Computed values

RbGdMnSe₃ (Cmcm); r2SCAN+rVV10 shifted to the HSE06 gap; a-axis refractive index at 589 nm 2.48; refractive index at 589 nm for light polarized along b 2.26; real part of the refractive index for E ∥ c at 589 nm 2.51
Sr10(PO4)6S (P-3); r2SCAN shifted to the HSE06 gap; ordinary-ray index of refraction at a wavelength of 589 nm 1.71; real part of the refractive index for E ∥ c at 589 nm 1.72
PbHfGe₂O₇ (C2); r2SCAN shifted to the HSE06 gap; RI at 589 nm (9° from the c axis) 1.95; refractive index at 589 nm for light polarized along b 2.00; refractive index n for 589 nm light polarised nearly normal to the b–c plane 2.02
TlAtBr₂ (R-3m); r2SCAN shifted to the HSE06 gap+SOC; ordinary-ray index of refraction at a wavelength of 589 nm 1.96; real part of the refractive index for E ∥ c at 589 nm 2.70